Calculated properties

## TiO2 with a rutile-type crystal structure, epitaxial (001) film, +0.5% in-plane biaxial strain, P42/mnm symmetry
DFT-LDA results
remark: not checked against measurements
energy of the strained cell relative to the stress-free cell: 2.0 meV per formula unit
⟨σ∥⟩ (tension positive): 2.0 GPa